Computed values

## cesium magnesium indium chloride CsMg₂In₂Cl₇ (No. 155)
r2SCAN+rVV10 results
theoretical VBM–CBM gap: 3.5 eV

## ScPt₆Ga intermetallic (No. 123)
r2SCAN results
mean atoms-in-molecules (AIM) charge on Sc: 1.72 e
mean atoms-in-molecules (AIM) charge on Pt: -0.45 e
mean atoms-in-molecules (AIM) charge on Ga: 0.97 e